Crystal & Space group & System & Method & Result & experiment \\
\hline
CoNi4Zn2Si8 & R-3m, rhombohedral & - & DFT-PBEsol & formation energy -0.44 eV per atom & - \\
LuMn3B2 (11-20) surface & P6/mmm, hexagonal & - & DFT-r2SCAN & specific surface energy 2.26 J/m2 & - \\
Mg2Cd3Se5 & I-4m2 & (101) surface & r2SCAN+rVV10 & specific surface energy 0.61 J/m2 & - \\
LiTiO2 & Fd-3m & - & r2SCAN+DMFT at 600 K with no U on the anions, paramagnetic, from the conductivity under 0.5 eV & effective plasma frequency ωp from the DMFT optical spectral weight below 0.5 eV 3.02 eV & - \\
Gd2Ti2O7 & Fd-3m & element: Gd & harmonic phonons (r2SCAN+U, with PBEsol's Born charges) & r2SCAN+U frequency of the lowest zone-center optical mode (imaginary reported as negative) 28 1/cm; highest Γ-point phonon frequency without LO-TO splitting (r2SCAN+U) 767 1/cm; wavenumber of the softest cell-doubling mode from r²SCAN+U (negative when imaginary) 29 1/cm; frequency of the most unstable phonon mode from r²SCAN+U (negative, or 0 if all modes are stable) 0 1/cm; maximum phonon frequency (r2SCAN+U) 794 1/cm; average phonon frequency (r2SCAN+U) 336 1/cm & - \\
GeV2O7 & C2/c, monoclinic & - & r2SCAN+U & incompressibility 168 GPa & - \\
W3TeO12 & P1 & - & r2SCAN+U & ρ_calc 7.16 g cm⁻³; energy above the lowest-energy combination of other phases 22 meV per atom & - \\
CuAuSiTe3 & Cm, monoclinic & - & DFT-r2SCAN & rigidity modulus 23 GPa; tensile modulus 60 GPa & - \\
Al5BO5 (11-21) surface & P3, trigonal & - & DFT-r2SCAN & specific surface energy 1.63 J/m2 & - \\
BaZnF4 (barium zinc fluoride) & P2_1/c, monoclinic & - & DFT-r2SCAN & rigidity modulus 23 GPa; tensile modulus 61 GPa & - \\
Hg2CdZnBr8 & R3m, rhombohedral & - & r2SCAN+rVV10 & formation energy -0.75 eV per atom & - \\
KCuO2 & P4/mbm & temperature: 300 & Boltzmann equation in r2SCAN+U & directionally averaged κL at 300 K (BTE, r2SCAN+U) 12.46 W/m-K; lattice thermal conductivity κl along the lowest-conductivity direction, calculated with r²SCAN+U at 300 K 3.13 W/m-K; maximum-to-minimum directional phonon thermal conductivity ratio at 300 K from r²SCAN+U 10.0; r2SCAN+U average phonon linewidth-to-frequency ratio at 300 K 2.9 %; off-diagonal share of the phonon thermal conductivity at 300 K in an r2SCAN+U BTE calculation 2.33 % & - \\
LaBi2Te4I (01-18) surface & R3m, rhombohedral & - & r2SCAN+rVV10 & specific surface energy 0.46 J/m2 & - \\
ZrN (zirconium nitride) & P6_3/mmc, hexagonal & - & DFT-r2SCAN & 300 K resistivity of 8-nm-wide square nanowires calculated with the r²SCAN functional 42.7 μΩ-cm & - \\
TiNb4O5 & P4/mmm & spin-orbit: if heavy & linear response in r2SCAN & r2SCAN electron-phonon coupling constant λ including any spin-orbit correction 0.42 & - \\
LaAgTi2O6 & R32, rhombohedral & wavelength: 193 & DFT-HSE06 & 193 nm refractive index calculated with the HSE06 hybrid functional 2.35; birefringence Δn (λ = 193 nm, HSE06 bands) 0.021 & - \\
ZrCoSb & P63mc & - & DFT-r2SCAN & mean free path above which phonons carry half of the heat at 300 K (Boltzmann transport, r²SCAN) 33.2 nm; r2SCAN BTE 4ph share of heat-carrying phonon scattering at T = 300 K 4.0 % & - \\
TlLaSe2 & R-3m & - & r2SCANh & formation energy -1.72 eV per atom & - \\
BiGa2O6 & P4_2/mnm, tetragonal & - & DFT-r2SCAN & ρ_calc 7.26 g cm⁻³; energy above the lowest-energy combination of other phases 193 meV per atom; atomisation energy per atom 4.12 eV per atom; density of states at the Fermi level 0.50 per eV per atom & - \\
WSi12As6 (2-1-16) surface & R-3, rhombohedral & - & DFT-r2SCAN & specific surface energy 0.54 J/m2 & - \\
RaZrSe3 & P6_3cm, hexagonal & - & DFT-HSE06 & calculated E_gap 0.46 eV & - \\
AlF3 (aluminum fluoride) & Im-3, cubic & - & DFT-r2SCAN & ρ_calc 3.16 g cm⁻³; energy above the lowest-energy combination of other phases -3830 meV per atom; atomisation energy per atom 5.42 eV per atom & AlF3 (R-3c): density = 3.2 g/cm³, cohesive energy = 5.35 eV per atom (heats of formation) \\
Ba2BiCdO6 & R-3 & - & DFT-r2SCAN & formation energy -1.84 eV per atom & - \\
HfIrSn & F-43m, cubic & - & linear response in r2SCAN & λe-ph 0.69 & - \\